{"compound": "orthorhombic TiZr2HfN4", "space_group": "Pmm2", "method": "GGA-PBEsol", "min. optical phonon freq. at Γ (imag. as negative) [1/cm]": 138.5, "electron-phonon coupling constant λ": 0.766, "electron MFP at 300 K [nm]": 4.366}
{"compound": "monoclinic SnMg3BaN4", "space_group": "Cm", "method": "GGA-PBEsol", "bulk modulus B [GPa]": 103}
{"compound": "cubic HfAg3NaS4", "space_group": "P-43m", "method": "GGA-PBEsol", "hole conductivity effective mass (directional harmonic mean) [m_0]": 0.714, "Voigt–Reuss–Hill shear modulus [GPa]": 14.11, "Hill-averaged Young's modulus [GPa]": 37.78, "elastic modulus C11 [GPa]": 70.27, "elastic modulus C12 [GPa]": 23.46}
{"compound": "monoclinic Cu2TlCsBr2Cl2", "space_group": "C2", "method": "HSEsol+SOC", "mean atomic volume [Å^3/atom]": 32.1}
{"compound": "ferroelectric LN", "space_group": "R3c", "system": "under +3.6% shear between [0001] and [1-100]", "observed": "unstrained LiNbO3 (R3c): smallest direct gap 4.3 eV (single crystal, 298 K, direct transition)", "method": "MGGAC", "theoretical lowest direct band-gap energy E_dir [eV]": 4.095}
{"compound": "orthorhombic InAgPdPt", "space_group": "Pmmm", "method": "PET-OMAD-S (machine-learned potential)", "E_f [eV per atom]": -0.35}
{"compound": "Ti2Nb2C3", "space_group": "I4/mmm", "method": "LAK", "DOS within ~0.2 eV of EF [states/eV per atom]": 0.549}
{"compound": "ZnWN2", "space_group": "P63/mmc", "system": "-2.25% biaxial strain in the (10-10) plane", "method": "HSE", "theoretical Eg [eV]": 1.08}
{"compound": "cubic ZnCuAgSc", "space_group": "F-43m", "method": "HSEsol", "DOS within ~0.2 eV of EF [states/eV per atom]": 0.490, "average vF [10⁵ m/s]": 6.305, "Voigt–Reuss–Hill shear modulus [GPa]": 26.05, "Hill-averaged Young's modulus [GPa]": 72.09, "elastic modulus C11 [GPa]": 121.2, "elastic modulus C12 [GPa]": 94.45}
{"compound": "ZrTiTe4", "space_group": "P2/m", "system": "-1.2% biaxial strain in the (100) plane", "method": "r²SCAN-L", "remark": "doubtful", "DOS within ~0.2 eV of EF [states/eV per atom]": 0.328}
{"compound": "monoclinic As2Se3 (arsenic(III) selenide)", "space_group": "C2/m", "system": "+3% [100] uniaxial strain", "method": "PET-OMat-S+D3(BJ) (machine-learned potential)", "strain-induced change in total energy [meV atom⁻¹]": 2.362, "stress along the uniaxial loading direction (positive for tension) [GPa]": 0.956}
{"compound": "cubic GaIrRuMg", "space_group": "F-43m", "method": "HSE", "DOS within ~0.2 eV of EF [states/eV per atom]": 0.575, "average vF [10⁵ m/s]": 7.048, "Voigt–Reuss–Hill shear modulus [GPa]": 98.19, "Hill-averaged Young's modulus [GPa]": 252.2, "elastic modulus C11 [GPa]": 303.4, "elastic modulus C12 [GPa]": 140.1}
{"compound": "monoclinic B3PAsSb", "space_group": "Cm", "system": "-1.6% [100] uniaxial strain", "method": "PET-OMAD-S (machine-learned potential)", "strain-induced change in total energy [meV atom⁻¹]": 3.035, "stress along the uniaxial loading direction (positive for tension) [GPa]": -4.357}
{"compound": "trigonal Zn2BeCdS4", "space_group": "P3m1", "system": "under +6.75% shear between [1-100] and [0001]", "method": "PBEsol+D3(BJ)", "strain-induced change in total energy [meV atom⁻¹]": 6.471, "σ_shear [GPa]": 1.637}
{"compound": "orthorhombic AlInAgZr", "space_group": "Pmmm", "method": "LDA", "DOS within ~0.2 eV of EF [states/eV per atom]": 0.352, "average vF [10⁵ m/s]": 5.976}
{"compound": "YScAg2", "space_group": "P4/mmm", "system": "on the lattice of YScCu2", "method": "LDA", "theoretical Eg [eV]": 0.00}